Calculated properties

With r2SCAN, we obtain for NbTa$_2$Ge$_3$ (No. 164) a DOS within ~0.2 eV of E$_F$ of 0.609 states/eV per atom, a Hill shear modulus of 74.07 GPa, an E$_{Hill}$ of 192.2 GPa, an elastic tensor component C$_{11}$ of 253.9 GPa, an elastic tensor component C$_{12}$ of 89.03 GPa and an elastic tensor component C$_{13}$ of 132.1 GPa.
With revPBE, we obtain for Al$_2$Mo$_3$Nb$_3$ (No. 155) (under biaxial strain of +1% in the (0001) plane) a DOS within ~0.2 eV of E$_F$ of 0.983 states/eV per atom, a strain energy E$_s$ of 2.658 meV/atom and a mean biaxial stress (tension positive) of 2.682 GPa.
Calculations on SbGa$_3$P$_4$ (No. 160) with PBE+D3(BJ) yield a DOS within ~0.2 eV of E$_F$ of 0.329 states/eV per atom.
Calculations on SnTi$_2$PbS$_6$ (No. 123) with PBE (remark: doubtful) yield a DOS within ~0.2 eV of E$_F$ of 0.311 states/eV per atom.
Calculations on PbMnCu$_2$S$_4$ (No. 121) with PBEsol yield a DOS within ~0.2 eV of E$_F$ of 0.339 states/eV per atom, a spin polarization ratio near the Fermi energy of 73.34 % and a maximum local spin moment of 3.126 Bohr magnetons.
With PBEsol, we obtain for CrTi$_3$N$_4$ (No. 12) a DOS within ~0.2 eV of E$_F$ of 0.356 states/eV per atom, a spin polarization ratio near the Fermi energy of -30.76 % and a maximum local spin moment of 1.293 Bohr magnetons.
Calculations on Pd$_3$Pt$_3$GeSi$_2$ (No. 189) with r2SCAN yield a DOS within ~0.2 eV of E$_F$ of 0.181 states/eV per atom.
Calculations on PbGe (No. 216) with PBEsol yield a DOS within ~0.2 eV of E$_F$ of 0.170 states/eV per atom and an average v$_F$ of 8.313 10⁵ m/s.
Calculations on Zr$_2$CSi (No. 166) with PBEsol yield a DOS within ~0.2 eV of E$_F$ of 0.346 states/eV per atom and an average v$_F$ of 5.679 10⁵ m/s.
With r2SCAN+D3(BJ), we obtain for CuInO (No. 67) (remark: doubtful) a DOS within ~0.2 eV of E$_F$ of 0.104 states/eV per atom.
With PBE, we obtain for MoAlN$_2$ (No. 164) (under 3 GPa) a DOS within ~0.2 eV of E$_F$ of 0.286 states/eV per atom and an average v$_F$ of 6.398 10⁵ m/s.
With AM05, we obtain for GaFeMo (No. 107) (uniaxial strain ε = +2.4% along [001]) (remark: doubtful) a DOS within ~0.2 eV of E$_F$ of 0.707 states/eV per atom, an average v$_F$ of 3.101 10⁵ m/s, a strain energy E$_s$ of 2.234 meV/atom and an applied uniaxial stress (σ > 0 for tension) of 2.748 GPa.
Calculations on Nb2SSe2Te (P3m1) (+0.5% biaxial strain in the (0001) plane) with PBE+D3(BJ) yield a DOS within ~0.2 eV of E$_F$ of 0.962 states/eV per atom, a strain energy E$_s$ of 0.439 meV/atom and a mean biaxial stress (tension positive) of 0.874 GPa.
With PW91, we obtain for NiCoW$_2$ (No. 47) (under biaxial strain of +2.25% in the (001) plane, other dimensions fixed) a DOS within ~0.2 eV of E$_F$ of 0.778 states/eV per atom and an average v$_F$ of 3.562 10⁵ m/s.
With rSCAN, we obtain for molybdenum mononitride (No. 194) (under 12 GPa) a DOS within ~0.2 eV of E$_F$ of 0.350 states/eV per atom.
With PBE, we obtain for a sheet of Zr$_2$Te$_3$Se a DOS within ~0.2 eV of E$_F$ of 0.217 states/eV per atom.